Chevrel-phase BiMo6Se8 | DFT-r2SCAN | imaginary part of the interband dielectric function at 3 eV 17 | imaginary part of the interband dielectric function at 5 eV 11
Zr2Se [#58] | DFT-r2SCAN | imaginary part of the interband dielectric function at 0.5 eV 60 | imaginary part of the interband dielectric function at 0.75 eV 42 | imaginary part of the interband dielectric function at 1 eV 32 | imaginary part of the interband dielectric function at 1.25 eV 28 | imaginary part of the interband dielectric function at 1.5 eV 26 | imaginary part of the interband dielectric function at 2 eV 21
Mg4Ag3In2 [#12] | DFT-r2SCAN | imaginary part of the interband dielectric function at 0.5 eV 106 | imaginary part of the interband dielectric function at 0.75 eV 73 | imaginary part of the interband dielectric function at 1 eV 55 | imaginary part of the interband dielectric function at 1.25 eV 39 | imaginary part of the interband dielectric function at 1.5 eV 28 | imaginary part of the interband dielectric function at 2 eV 17
Y4GeS3 [I4/mmm] | DFT-r2SCAN | imaginary part of the interband dielectric function at 3 eV 6.1 | imaginary part of the interband dielectric function at 5 eV 5.4
Y3Mg2Ir3Zn [#38] | DFT-r2SCAN | imaginary part of the interband dielectric function at 3 eV 14 | imaginary part of the interband dielectric function at 5 eV 7.3
SrMgCu [#71] | DFT-r2SCAN | imaginary part of the interband dielectric function at 0.5 eV 72 | imaginary part of the interband dielectric function at 0.75 eV 52 | imaginary part of the interband dielectric function at 1 eV 36 | imaginary part of the interband dielectric function at 1.25 eV 25 | imaginary part of the interband dielectric function at 1.5 eV 15 | imaginary part of the interband dielectric function at 2 eV 11
La4Rh3Si [#25] | DFT-r2SCAN | imaginary part of the interband dielectric function at 0.5 eV 50 | imaginary part of the interband dielectric function at 0.75 eV 44 | imaginary part of the interband dielectric function at 1 eV 35 | imaginary part of the interband dielectric function at 1.25 eV 30 | imaginary part of the interband dielectric function at 1.5 eV 27 | imaginary part of the interband dielectric function at 2 eV 24
AgZn2GaAl [#11] | DFT-r2SCAN | imaginary part of the interband dielectric function at 0.5 eV 89 | imaginary part of the interband dielectric function at 0.75 eV 58 | imaginary part of the interband dielectric function at 1 eV 46 | imaginary part of the interband dielectric function at 1.25 eV 43 | imaginary part of the interband dielectric function at 1.5 eV 40 | imaginary part of the interband dielectric function at 2 eV 32
Pt2Cu5Au2 [#12] | DFT-r2SCAN | imaginary part of the interband dielectric function at 3 eV 10 | imaginary part of the interband dielectric function at 5 eV 5.6
In4SnTe3 [#140] | r²SCAN+rVV10 | imaginary part of the interband dielectric function at 3 eV 22 | imaginary part of the interband dielectric function at 5 eV 5.0
Zr5ZnAs3 [P63/mcm] | DFT-r2SCAN | imaginary part of the interband dielectric function at 0.5 eV 68 | imaginary part of the interband dielectric function at 0.75 eV 50 | imaginary part of the interband dielectric function at 1 eV 38 | imaginary part of the interband dielectric function at 1.25 eV 38 | imaginary part of the interband dielectric function at 1.5 eV 27 | imaginary part of the interband dielectric function at 2 eV 22
NdNiGa2 [#65] | DFT-r2SCAN | imaginary part of the interband dielectric function at 3 eV 9.0 | imaginary part of the interband dielectric function at 5 eV 9.7
RhIn6Bi2 [#189] | r²SCAN+rVV10 | imaginary part of the interband dielectric function at 0.5 eV 102 | imaginary part of the interband dielectric function at 0.75 eV 85 | imaginary part of the interband dielectric function at 1 eV 55 | imaginary part of the interband dielectric function at 1.25 eV 51 | imaginary part of the interband dielectric function at 1.5 eV 41 | imaginary part of the interband dielectric function at 2 eV 29
Sc3PdAl3Ge2 [P-62m] | DFT-r2SCAN | imaginary part of the interband dielectric function at 3 eV 14 | imaginary part of the interband dielectric function at 5 eV 10
CaLa2Se3 [#71] | r²SCAN+rVV10 | imaginary part of the interband dielectric function at 3 eV 1.0 | imaginary part of the interband dielectric function at 5 eV 7.5
LaAu2 [#191] | DFT-r2SCAN | imaginary part of the interband dielectric function at 0.5 eV 50 | imaginary part of the interband dielectric function at 0.75 eV 44 | imaginary part of the interband dielectric function at 1 eV 31 | imaginary part of the interband dielectric function at 1.25 eV 27 | imaginary part of the interband dielectric function at 1.5 eV 23 | imaginary part of the interband dielectric function at 2 eV 6.5